We ran rev-vdW-DF2 on the reaction Hf(CH3O)(MeCp)2N* → Hf(MeCp)2N* + CH3O* on Hf/N-terminated HfN(100) and found that its Hf-O distance in the transition state (breaking bond) is 3.37 Å, its magnitude of the transition state's imaginary frequency (rigid slab) is 81 cm-1, its net Bader charge on the adsorbate in the transition state is -1.47 e and its zero-point correction to the forward barrier is -0.04 eV.